Calculated properties

silicon at the coincidence-lattice interface of iridium (111) with the nitrogen-terminated (0001) face of WC-type TaN, one solute atom per 1.02 nm², matched at 16:13 surface cells, rotated by 13.9°, TaN strained by 2.7% and 2.7% by RPBE (remark: not checked against measurements; an idealized interface, with no sites tried inside the TaN) => minimum segregation energy over all sites, relative to a substitutional site in bulk Ir (negative if bound) -1.42 eV
interfacial Zr in the Ir(111)/Ti-TiN(111) coincidence interface (Ti-terminated TiN), substituting on the most open Ir site, one solute atom per 1.02 nm², matched at 16:13 surface cells, rotated by 13.9°, TiN strained by 0.8% and 0.8% by DFT-r2SCAN (remark: not checked against measurements; an idealized interface, with no sites tried inside the TiN) => solute binding energy relative to a substitutional site in bulk Ir, negative if bound 1.65 eV
Pd at the Σ11 (113)[1-10] symmetric tilt grain boundary in fcc Ir, substituting for Ir 2.3 Å from the boundary plane, one solute atom per 0.86 nm² by DFT-r2SCAN (remark: this method missed its lab check) => solute binding energy relative to a substitutional site in bulk Ir, negative if bound 0.01 eV